DFT results

crystal & system & functional & remark & Zn 1s BE shift (initial state only) vs. mean Zn BE of the defect-free film [eV] & change in the atom's initial-state Zn 1s binding energy on introducing the defect [eV] \\
\hline
amorphous InGaZnO4 (cooled at 3 K/ps) & Zn atom (bonded to 3 O and 1 H; to 4 O without the defect; 1.71 Å from the defect) at an O vacancy holding two H (charge 0; as two H on metals; the missing O was bonded to 1 In, 1 Ga and 2 Zn; nearest metals Ga at 1.9 Å, Zn at 2.2 Å, In at 2.4 Å, Zn at 2.5 Å and Ga at 3.5 Å) & r2SCAN meta-GGA & not checked against measurements; a learned potential made the glass; with the core hole its sign may differ & 0.41 & 0.43 \\